First-principles data

1. Si(CH3)3(OC(CH3)(CHC(CH3)(O))) on Mo(110): r²SCAN+rVV10//rev-vdW-DF2 (remark: the same calculation in rev-vdW-DF2 missed its lab check on binding energies) harmonic free energy of adsorption at 10 Pa and 200 °C -2.13 eV, harmonic free energy of adsorption at 10 Pa and 300 °C -1.78 eV, harmonic free energy of adsorption at 10 Pa and 400 °C -1.44 eV
2. monoclinic P21/c ZrO2 with 12.5% of the cation sites substituted by Mo and 6.25% left vacant for charge compensation, zero stress, one Zr26Mo4O64 special quasirandom structure (SQS): r2SCAN meta-GGA ⟨ε^S⟩, static relative permittivity 21.7, smallest principal component of the clamped static dielectric tensor 17.9, intermediate principal static dielectric constant at constant strain 22.6, ε_max^S (static, largest principal value) 24.7
3. amorphous TiO2 surface with an OH density of 4.1 nm⁻², reaction O-H* + MoOCl4 → O-MoOCl3* + HCl, 1.46 nm² periodic slab, gas held at 10 Pa: transition-state theory on optB88-vdW//r²SCAN+rVV10 (remark: r2SCAN+rVV10 missed its lab check on sticking probabilities; a lower path may exist; one patch of a glass that a learned potential made; with estimated vibrations) log10 of the net rate per site in s⁻¹ at 150 °C, for this reaction in the absence of competing ones 4.2, log10 of the net rate per site in s⁻¹ at 250 °C, for this reaction in the absence of competing ones 4.1, log10 of the net rate per site in s⁻¹ at 350 °C, for this reaction in the absence of competing ones 3.7, log10 of the net rate per site in s⁻¹ at 450 °C, for this reaction in the absence of competing ones 3.1
4. amorphous Si3N4 with 4.3 NH2 and 4.3 NH per nm², MoCl5 adsorbed on a full inhibitor layer of methanesulfonic acid (bound by MeSO3H + NH2* → CH3SO3* + NH3; 3.4 per nm²), less one molecule per cell,, 1.16 nm² cell, gas at 10 Pa: transition-state theory on optB88-vdW//r²SCAN+rVV10 (remark: not checked against measurements; one patch of a glass that a learned potential made; the slab has a lower form; with estimated vibrations) common logarithm of the fraction of sites occupied by the intact molecule at equilibrium at 400 °C, disregarding reactions -6.1
5. monoclinic P21/c HfO2 co-doped with Y (12.5%) and Nb (12.5%) on the cation sublattice, zero stress, one Hf24Y4Nb4O64 special quasirandom structure (SQS): DFT-LDA (remark: not checked against measurements) ΔE vs. Pca2_1 -29.9 meV per formula unit
6. CO2 adsorbed on Ru(0001) with a precoverage of 9.8 CO nm⁻², supercell area of 1.02 nm²: rev-vdW-DF2 longest O–C bond in the adsorbed species 1.18 angstrom
7. defect of charge +2 consisting of holes self-trapped as a peroxide in a loosely packed amorphous InGaZnO4 network of density 5.24 g/cm³, charge +2, as a peroxide ion, with O bonded to In at 2.13 Å, Zn at 2.16 Å, and O bonded to In at 2.09 Å, Zn at 2.10 Å: r2SCAN meta-GGA (remark: a learned potential made the glass; the holes would rather be in the valence band) d_O–O 1.498 angstrom, highest defect-mode frequency in the harmonic, fixed-host approximation 844 1/cm, average net Bader charge on that O -0.69 e
8. C_Al defect 2.5 Å beneath the Al/Sc-terminated (111) surface of Al3Sc, structural relaxation displaces carbon from the site: rev-vdW-DF2 height of C relative to the top atomic plane of the clean surface -1.15 angstrom, C displacement from the ideal lattice site 2.29 angstrom, closest carbon–aluminum contact distance 2.00 angstrom, closest carbon–scandium contact distance 2.09 angstrom, Bader charge of the carbon atom -2.61 e, largest host-lattice atomic displacement u_max 0.27 angstrom
9. loss of one H atom from adsorbed CH3NH to the surface, forming CH3N* and H*, on Si-terminated WSi2(112) in the tetragonal phase: r²SCAN+rVV10//rev-vdW-DF2 (remark: not checked against measurements) ΔE_rxn (species adsorbed separately) -0.12 eV
10. interstitial B at the Σ7 (321)[-111] symmetric tilt grain boundary in CsCl-type RuAl, one solute per 1.00 nm² of boundary area: r2SCAN meta-GGA (remark: not checked against measurements) minimum segregation energy over all sites, referenced to an interstitial site in bulk RuAl (negative = attractive) -1.48 eV
11. 2H-AlN, B substitutional on Al complexed with an O substitutional on N (B(Al)–O(N)), charge-state-specific ground-state geometry: HSE06 hybrid DFT (remark: not checked against measurements) defect relaxation volume for q = 0 -5.6 Å³, strain derivative of the formation energy in charge state 0 under tensile biaxial strain in the (001) plane 92 meV/%, strain sensitivity of the defect formation energy under [100] uniaxial tensile stress, signed minimum over orientations (q = 0) -8 meV/%, dE_f/dε for uniaxial stress ∥ [100] (ε > 0 in tension, q = 0, max. over orientations) 115 meV/%
12. Pca2_1 ZrO2:Ge (6.25% of cation sites) with the dopants placed in successive adjacent cation planes perpendicular to the polar phase's c axis, no applied stress or strain, modeled with a Zr30Ge2O64 cell: DFT (PBEsol) (remark: not checked against measurements; uncertain, as one strain is very soft) isotropic aggregate bulk modulus, (KV + KR)/2 192 GPa, GH 88 GPa
13. Si27C18O45H54 model of organosilicate glass (SiCOH) with a methyl-to-silicon ratio of 2:3, reaction Si-O + H2S → Si-SH + H-O of one molecule with one Si-O bond, one bond chosen for a low TS, 1.63 Å long, coordination 3 O + 1 C at the attacked Si and 2 Si at the leaving O, angle at that O 140°: r²SCAN+rVV10 (remark: this method missed its lab check on reaction energies; the glass is a bond-switching model) ΔG of reaction at 25 °C, 1 bar per gas 0.73 eV, ΔG of reaction at 400 °C, 1 bar per gas 1.31 eV, ΔG of reaction at 900 °C, 1 bar per gas 2.02 eV
14. atomic Si adsorbate/Ni(111) system: rev-vdW-DF2 sum of net atomic Bader charges over the adsorbate 0.53 e, Δφ on adsorption at 0.85 nm² per adsorbate -0.13 eV, ω_max of the adsorbate (harmonic) 333 1/cm
15. clean GaN (10-10), reaction Zn(C2H5)2(g) → ZnC2H5* + C2H5* (dissociative adsorption; ZnC2H5 goes to the N atom and C2H5 to the Ga atom) at two top atoms that surface each other across a trough (bare Ga and bare N), 1.32 nm² supercell: r²SCAN+rVV10 length of the newly formed Zn-N bond in the product 1.90 angstrom, length of the newly formed C-Ga bond in the product 1.99 angstrom
16. amorphous Ga2O3, Ga atom (bonded to 5 O; to 4 O without the defect; 3.79 Å from the defect) at interstitial H (charge -1; as a hydroxyl; nearest metals Ga at 2.4 Å, Ga at 2.6 Å, Ga at 2.7 Å, Ga at 2.8 Å and Ga at 2.9 Å): LAK on r²SCAN geometries (remark: such values missed their lab check; a learned potential made the glass; metals trap two of the electrons, and in HSE06 such forms are almost never as stable as charge +1; includes a lasting rearrangement of the glass) ⁷¹Ga QCC (C_Q) -14.6 MHz
17. gaseous Al(allyl)3⁻, doublet, rearranged, anion of: tris(allyl)aluminium: ωB97X-D3(BJ) q_Hirshfeld(Al) 0.43 e, Hirshfeld Nα − Nβ for the Al atom 0.09
18. random fcc Ag0.917Sn0.083 alloy sheared on (111) by half of 1/6[11-2], in the absence of segregation: r2SCAN meta-GGA (remark: not checked against measurements) generalised stacking fault energy 83.8 mJ/m²
19. pyrite CuTe2, cell and coordinates from the r²SCAN meta-GGA: HSE06 + Boltzmann transport with a constant mean free path (remark: the same calculation in r2SCAN missed its lab check) 1/(e·abs(mean RH)) at 295 K 3.36 ×10²² cm⁻³, Hall mobility at 295 K normalized to a 1 nm mean free path 0.959 cm²/(V s)
20. phosphorus–hafnium neutral-atom pair in isolation, most stable electronic state found within the spin-unrestricted approach: scalar-relativistic r²SCAN spin-squared expectation value ⟨S²⟩ at 0.25 Å 0.77, spin-squared expectation value ⟨S²⟩ at 0.3 Å 0.77, spin-squared expectation value ⟨S²⟩ at 0.35 Å 0.76, spin-squared expectation value ⟨S²⟩ at 0.4 Å 0.75, spin-squared expectation value ⟨S²⟩ at 0.45 Å 0.75, spin-squared expectation value ⟨S²⟩ at 0.5 Å 0.75
21. aqueous cleavage of the Si-O bond of SiH-O at a corner of the cage Si4O6, whose other corners bear H (a cluster model of hydrogen silsesquioxane) by water (helped by H3PO4), microsolvated by 3 extra waters, 1 mol/L etchant, associative route, not the most favorable path found: ωB97M-V/SMD//B3LYP-D4 (remark: this method missed its lab check) activation free energy at 25 °C (largest rise from the reactants or any earlier minimum) 56.4 kJ/mol
22. Y3Rh3Ga8 (space group Immm), r2SCAN structure, axes a < b < c: r²SCAN+SOC specific Sharvin conductance, (111) plane 0.371 ×10¹⁵ S/m²
23. Ge_W point defect in suspended monolayer 2H-WSe2: HSE06 hybrid DFT (remark: such sites, shapes and spins missed their lab check) d(Ge–Se) to the nearest neighbour at q = +1 2.56 angstrom, Bader charge of the Ge atom in charge state +1 1.02 e, d(Ge–Se) to the nearest neighbour at q = 0 2.44 angstrom, Bader charge of the Ge atom in charge state 0 0.91 e, total magnetic moment (spin only) in charge state -1 1 μ_B, d(Ge–Se) to the nearest neighbour at q = -1 2.52 angstrom
24. TiBr4 adsorbed on a bare NiAl(110) slab, molecular adsorption, coverage 1.08 nm⁻²: r²SCAN+rVV10 shortest interfacial Br-Al bond, adsorbate Br to substrate Al 2.62 angstrom, shortest interfacial Ti-Ni bond, adsorbate Ti to substrate Ni 2.26 angstrom, largest-magnitude change in Br-Ti bond length on adsorption (signed) 0.214 angstrom